DFT results

crystal & space group & theory & result \\
\hline
LaMn$_{4}$Sn$_{6}$ & I$\bar{4}$2m, No. 121 & DFT (r2SCAN) & formation energy -0.1 eV per atom \\
Na2Li3TlBr6 & C2/m & r2SCAN+rVV10 & electron mass (along c) 0.31 m_e; electron mass (along b) 0.52 m_e; electron mass (normal to the bc plane) 22 m_e \\
Ca3SiO4Cl2 & P21/c & hybrid DFT (HSE06) & calculated band gap 6.3 eV \\
Zr2Mo3Si4 & P21/c & DFT (r2SCAN) & nearest neighbours (Si–Si) 2.46 Å; nearest neighbours (Mo–Si) 2.48 Å; nearest neighbours (Zr–Si) 2.72 Å \\
RbLu(SO4)2 & P2/c & DFT (r2SCAN) & elastic constant (C44) 28.1 GPa; elastic constant (C55) 17.4 GPa; elastic constant (C66) 32.3 GPa; elastic constant (C15) -4.6 GPa; elastic constant (C25) 0.0 GPa; elastic constant (C35) -11.7 GPa \\
LaRbTe$_{3}$Zn & Cmcm, No. 63 & r2SCAN+rVV10 & volume 36 Å³ per atom \\
CaGeS$_{2}$ & Pmc2$_{1}$, No. 26 & DFT (r2SCAN) & formation energy -1.3 eV per atom \\
K$_{2}$LaPuS$_{4}$ & P2/m, No. 10 & r2SCAN+rVV10 & mean electron effective mass 8.80 electron masses \\